The reaction AlMe2(OiPr) → AlMe(OiPr)* + Me* (AlMe2(OiPr) = isopropoxodimethylaluminium) at a full inhibitor layer of (dimethylamino)trimethylsilane (bound by SiMe3(NMe2) → SiC5H14N* + ½ H2; 2.0 per nm²) on clean (110) surface of tungsten (1.48 nm² supercell, gas pressure 10 Pa) was studied in transition-state theory on r2SCAN+rVV10 (remark: not checked against measurements; from a constrained structure, not a true saddle; the top may be a constrained point on the way into the layer; with estimated vibrations), where its Arrhenius E<sub>a</sub> of the reaction from the adsorbed state at 250 °C equals 0.60 eV, its log₁₀ of the Arrhenius prefactor for the surface reaction starting from the adsorbed state, in s⁻¹, at 250 °C equals 12.1, its log10(k/s⁻¹) from the adsorbed state at 250 °C equals 6.3, its log10 of the rate constant of the reverse reaction in s⁻¹ at 250 °C equals -1.1 and its log10 of the forward rate per site in s⁻¹ at 250 °C, ignoring the reverse reaction equals -2.4.